When the gas-phase dissociative ionization e⁻ + CNMe → CH2NC⁺ + H + 2 e⁻ (parent molecule: methyl isocyanide) is calculated with PBE0-D3(BJ)//ωB97X-D3(BJ), the thermochemical threshold energy at 0 K is 13.38 eV. We ran rev-vdW-DF2 on MoO2I2* on H-precovered Mo(110), 10.7 H nm⁻² (surface cell area 1.12 nm²) (remark: this method missed its lab check on clean surfaces; it may split as it lands) and found that its adsorption energy (negative if bound) is -4.54 eV and its change in adsorption energy from the clean surface (positive if weaker) is 1.74 eV. We ran LC-ωPBE on a dangling bond of Si3≡C• type near the SiO2/4H-SiC(1-100) interface (0.2 Å into the 4H-SiC from interface 1, total charge 0, reaction: C• + H2 → C-H + H) (remark: one path at one site in one model; the same calculation in HSE06 missed its lab check) and found that its forward barrier is 0.59 eV, its reverse barrier is 0.66 eV and its reaction energy (final less initial state) is -0.07 eV. When the oxygen vacancy at the (0001) I2 stacking fault in ZnO (P63mc, no. 186) (in the q = 0 charge state) is calculated with HSE06 on r2SCAN geometries (remark: not checked against measurements), the segregation energy (on the site nearest the fault plane, negative if bound) is -0.004 eV and the segregation energy (on the lowest site near the fault, negative if bound) is -0.005 eV. When a surface Rh atom (bonded to 9 Rh, and to C of the adsorbate; 0.1 Å above the adsorbate-free surface's top heavy atom) beside intact adsorbed pyridine on bare (111)-oriented rhodium surface (coverage 1.01 × 10¹⁴ cm⁻²) is calculated with r2SCAN ΔSCF on r2SCAN+rVV10 geometries (remark: its lab check passed, but had no case like this), the core-level Rh 3d5/2 binding energy (from the Fermi level, calibrated to one measured line) is 306.83 eV, the core-level Rh 3d5/2 binding-energy shift (relative to the substrate's own line) is -0.39 eV, the initial-state part of the Rh 3d5/2 shift (relative to the substrate's own line) is -0.55 eV and the final-state (screening) part of the Rh 3d5/2 shift (relative to the substrate's own line) is 0.16 eV. We ran HSE06-D3(BJ)//r2SCAN+rVV10 on the reaction CH3(g) + H* → CH4(g) (abstraction by a radical) at a surface Si atom on H:Si(110) surface (1.25 nm² supercell) (remark: its k-points omit Γ, so the gap may be too wide) and found that its lowest unoccupied level of the slab (after the step, with any gaseous product gone, relative to vacuum) is -3.70 eV. When N on O's site in rutile SnO2 (P42/mnm) (charge -1) is calculated with HSE06, the on-site force constant of N (softest direction) is 3.9 eV/Å², the on-site force constant of N (intermediate direction) is 25.0 eV/Å² and the on-site force constant of N (stiffest direction) is 36.8 eV/Å². When SrAu2 (Imma, no. 74) (relaxed using the r2SCAN functional, a the shortest axis and c the longest) is calculated with HSE06 + Boltzmann transport with a constant mean free path (remark: the same calculation in r2SCAN missed its lab check), the apparent carrier density from the size of the mean Hall coefficient at 295 K is 2.01 ×10²² cm⁻³ and the Hall mobility at 295 K per nm of mean free path is 1.64 cm²/(V s). When [GeCl3(OH)3]²⁻ + H⁺ + Cl⁻ ⇌ [GeCl4(OH)2]²⁻ + H2O in water is calculated with ωB97M-V/SMD//B3LYP-D4 with 12 explicit outer waters (remark: not checked against measurements, and ωB97M-V/SMD's mean absolute error on binding constants is 1.8 log units; a species often fell apart among outer waters), the log10 of the equilibrium constant at 25 °C is -1.3 and the standard Gibbs energy of reaction at 25 °C is 7.6 kJ/mol. When one Al atom on free-standing pristine monolayer 1T-HfSe2 is calculated with HSE06+rVV10 on r2SCAN+rVV10 geometries (remark: the same calculation in r2SCAN+rVV10 missed its lab check; may not be converged), the energy relative to the free atom (at the transition state for passing through) is 0.46 eV. We ran r2SCAN on an O atom (bonded to 1 In, 1 Ga and 1 Zn; 3.63 Å from the defect) at an O vacancy holding one H (charge +1; as H on metal; the missing O was bonded to 3 Ga and 1 Zn; nearest metals Ga at 1.8 Å, Ga at 2.2 Å, Ga at 2.3 Å, Zn at 2.3 Å and Ga at 2.9 Å) in amorphous InGaZnO_x (In/Ga/Zn molar ratio 1/3/2) (remark: not checked against measurements; a learned potential made the glass; without the cell's charged background, about 0.2 eV higher per unit of positive charge; with the core hole its sign may differ) and found that its initial-state O 1s binding-energy shift (relative to its element's mean in the defect-free film) is -0.44 eV and its initial-state O 1s binding-energy shift (relative to the same atom without the defect) is 0.13 eV. We ran HSE06 on the F(O) defect in theta-Al2O3 (C2/m, no. 12) (charge 0, spin 1/2, on the O site with 3 Al at a mean 1.79 Å, about Cs symmetry, nucleus: Al with 6 O at 1.84 to 2.01 Å, 3.23 Å from the atom with the most spin, mean of 2 alike) (remark: this charge is never the stable one; the isotropic part lacks core polarization) and found that its principal ²⁷Al hyperfine value (smallest in size) is 27.4 MHz, its principal ²⁷Al hyperfine value (middle in size) is 27.5 MHz and its principal ²⁷Al hyperfine value (largest in size) is 31.6 MHz. When gaseous SiH2(OEt)⁺ (singlet, cation of: ethoxodihydridosilicon) is calculated with ωB97X-D3(BJ), the Hirshfeld charge on the Si atom is 0.82 e, the Hirshfeld charge on each lone H on the central Si is 0.02 e and the Hirshfeld charge on the ethoxo ligand is 0.14 e. We ran rev-vdW-DF2 on a 6-atom Ru cluster on α-cristobalite SiO2(101) with 4.9 single silanols per nm² (lowest form found, unreacted with the surface) (remark: the same calculation in r2SCAN+rVV10 missed its lab check; may include a change of the surface itself; rests on an intact structure that is metastable against reacting with the surface) and found that its binding energy per atom against isolated adatoms (positive if bound) is 3.32 eV, its energy to detach one atom as an isolated adatom is 4.68 eV, its energy per atom relative to the bulk metal is 2.97 eV, its binding energy per atom against free atoms (positive if bound) is 4.19 eV, its energy to split into adsorbed clusters of 4 and 2 atoms is 5.65 eV and its energy to split into adsorbed clusters of 3 and 3 atoms is 6.56 eV. When the ligand transfer F* + AlCl(CH3)2 → CH3* + AlFCl(CH3), which hands CH3 to a top Hf atom (originally bonded to 5 F and 3 O; already with 1 CH3 in place of as many F) on fluorinated m-HfO2(-111) with 18.3 F/nm² (1.31 nm² surface cell) is calculated with r2SCAN+rVV10 (remark: this method missed its lab check on barriers; a higher saddle may lie on the way; a lower path may exist; a surface atom is also pulled from its site; the barrier may be largely the molecule's release from another site; the starting surface has a lower form; the surface is metastable, as it has a lower form), the activation barrier (from the adsorbed state) is 1.44 eV, the transition-state energy (relative to the separated reactants) is -0.08 eV and the reverse barrier (from the adsorbed products) is 0.96 eV. We ran RPBE on rescaled r2SCAN geometries on an unsupported 1.05-nm-thick nanosheet with (110) faces, made of RhAl (Pm-3m, no. 221) (slab of 5 atomic layers, ordered Cl adlayer (8 atoms/nm²) on the top surface, 300 K, transport along [1-10]) (remark: not checked against measurements; the adsorbed atoms are so close that they probably repel and overlap) and found that its ballistic conductance per width (Fermi level shifted by -0.2 eV) is 5.17 G₀/nm, its ballistic conductance per width (Fermi level shifted by -0.1 eV) is 5.08 G₀/nm, its ballistic conductance per width (Fermi level shifted by +0.1 eV) is 4.47 G₀/nm and its ballistic conductance per width (Fermi level shifted by +0.2 eV) is 4.31 G₀/nm. We ran CCSD(T)//ωB97X-D3(BJ) on the gas-phase dissociative electron attachment e⁻ + SnMe(NMe2) → Sn(NMe2)⁻ + CH3 (remark: not checked against measurements) and found that its thermochemical threshold energy at 0 K is 1.79 eV. We ran ωB97M-V//ωB97X-D3(BJ) on the gas-phase dissociative ionization e⁻ + ZrCl4(CO) → ZrCl3(CO)⁺ + Cl + 2 e⁻ (remark: not checked against measurements) and found that its thermochemical threshold energy at 0 K is 11.76 eV. When the [1-10]-tilt symmetric (338) grain boundary in MoSi2 (C11b structure) is calculated with r2SCAN (remark: not checked against measurements), the grain boundary energy is 2.381 J/m² and the excess volume per area is 0.40 Å. When gaseous Hf(OMe)2⁻ (doublet, anion of: dimethoxohafnium) is calculated with ωB97X-D3(BJ), the zero-point energy is 2.205 eV. When anatase-type TiO2 with Ti-site co-doping by 1 Al and 1 Sb per 8 formula units (space group P-42m, lowest-energy configuration sampled, fully relaxed at zero pressure, a ≤ b in the parent anatase frame, single domain, strain held fixed, 0 K) is calculated with LDA (remark: the same calculation in r2SCAN+rVV10 missed its lab check), the permittivity between fields of ±1 MV/cm (along b) is 34.6, the polarization induced by 1 MV/cm (along b) is 2.97 μC/cm² and the energy density stored at 1 MV/cm (along b) is 1.48 J/cm³. We ran HSE06-D3(BJ)//r2SCAN+rVV10 with a ωB97M-V cluster correction on the etch step (*Ge)3GeH + HF(g) + NH3(g) → (*Ge)3GeF + H2(g) + NH3(g) (HF replacing H, with NH3 as the proton's relay) on Ge(111) surface with each topmost Ge atom bonded to one H atom (1.25 nm² surface cell) (remark: r2SCAN+rVV10 missed its lab check on barriers) and found that its activation barrier (from the adsorbed state) is 1.51 eV, its transition-state energy (relative to the separated reactants) is 0.74 eV and its reverse barrier (from the adsorbed products) is 1.32 eV. We ran r2SCAN ΔSCF on an O atom (neighbours Zn at 1.98 Å (which has 4 O), Zn at 1.98 Å (4 O), In at 2.05 Å (4 O); 2.66 Å from the defect) at interstitial H (charge -1; as H on metal; nearest metals Ga at 1.6 Å, In at 2.3 Å, Zn at 2.7 Å, Ga at 3.0 Å and Ga at 3.0 Å) in amorphous InGaZnO4 of low density (4.75 g/cm³) (remark: not checked against measurements; a learned potential made the glass; usually not the lowest form at this charge; includes a lasting rearrangement of the glass; without the cell's charged background, about 0.2 eV higher per unit of positive charge) and found that its core-level O 1s binding-energy shift (relative to its element's mean in the defect-free film) is -0.90 eV. When the reaction Hf(N(CH3)2)2(NH2)* → Hf(N(CH3)2)2(NH)* + H* on Hf/N-terminated HfN(100) is calculated with optB88-vdW//rev-vdW-DF2 (remark: the same calculation in rev-vdW-DF2 missed its lab check; the program warned about an electronic state; the barrier may be too low, as DFT didn't follow the whole path), the activation barrier from the adsorbed reactant is 0.78 eV.